Task: estimate the DFT (LDA) result for tetragonal Rb$_{3}$AgMg$_{4}$Sb$_{4}$ (I4mm, #107) (remark: doubtful: it includes the strain energy of another functional's geometry).
Answer: ΔE$_{mix}$ vs. P4/nmm RbMgSb and P4/nmm AgMgSb 57.49 meV atom⁻¹